Formula & Space group & Functional & K$_0$ [GPa] \\
\hline
Ca3Pt8Hg & R3m & r²SCAN+rVV10 & 160 \\
ThRhSi$_3$ & I4mm & r2SCAN & 139 \\
chalcopyrite MgGeSb$_2$ & - & r2SCAN & 45 \\
RbSn4O8 & I4/m & r2SCAN & 115 \\
NbSiAs & P4/nmm & r2SCAN & 159 \\
CuPt$_2$S$_4$ & P2/m & r2SCAN & 101 \\
Cs$_3$NbCl$_8$ & P6$_3$mc & r²SCAN+rVV10 & 14 \\
Fe$_4$Ni$_5$Zn & C2/m & r2SCAN & 179 \\
KAuTl & Pnma & r2SCAN & 27 \\
Sm$_8$ZrPd$_7$Sb$_{16}$ & I$\bar{4}$m2 & r2SCAN & 73 \\
Pd$_2$BiTe & P$\bar{6}$m2 & r2SCAN & 102 \\
Cu$_8$Ga$_7$RhO$_{16}$ & P1 & r2SCAN & 71 \\
Hf5Sn2 & Cmcm & r2SCAN & 111 \\
Mn$_3$Ni$_{12}$Sb & P4/mmm & r2SCAN & 185 \\
Li$_3$Mn$_4$Fe$_2$O$_{12}$ & P$\bar{1}$ & r2SCAN & 135 \\
Au$_7$Zn & Fm$\bar{3}$m & r²SCAN+rVV10 & 161 \\